DFT results

## 4H-SiC (space group P63mc), native C interstitial (C(i)), 4H polytype, charge -2, on the C site with 4 Si at 1.89 Å
r²SCAN results
Bader atomic charge at a single C site (distance to defect centre: 2.4 Å): -2.72 e
Bader atomic charge at a single C site (distance to defect centre: 2.6 Å): -2.73 e
Bader atomic charge at a single C site (distance to defect centre: 2.7 Å): -2.73 e
Bader atomic charge at a single Si site (distance to defect centre: 2.9 Å): 2.75 e
Bader atomic charge at a single C site (distance to defect centre: 2.9 Å): -2.77 e
Bader atomic charge at a single C site (distance to defect centre: 3.0 Å): -2.77 e

## GaN(0001) with adsorbed H, reaction CH3(g) + H* → CH4(g) (abstraction by a radical) at a surface Ga atom, H on three top atoms in four, 1.05 nm² cell
r²SCAN+rVV10 results
difference in zero-point energy between the transition state and the adsorbed state: -0.05 eV
zero-point energy correction to the transition-state energy relative to the separated reactants: 0.06 eV
ZPE contribution to the adsorption energy of the precursor state before reaction: 0.12 eV
zero-point energy correction to the reaction energy from the separated reactants to the separated products: 0.20 eV

## the gas-phase dissociation (CH2SiH3)2 → CH2SiH3 + CH2SiH3, parent molecule: 1,4-disilabutane
PBE0-D3(BJ)//ωB97X-D3(BJ) results
remark: not checked against measurements
bond dissociation energy at 0 K: 3.46 eV

## clean α-Al2O3(0001) surface, surface Al atom (bonded to 3 O, and to N of the adsorbate; 0.3 Å above the adsorbate-free surface's top heavy atom) beside the adsorbed product of the step SiMe2(NMe2)2 → SiMe2(NMe2)* + NMe2*, coverage 0.73 per nm²
PBEsol ΔSCF on r²SCAN+rVV10 geometries results
remark: its lab check passed, but had no case like this; the product may have lower forms
ΔEB(Al 2p3/2) relative to the substrate line: -0.38 eV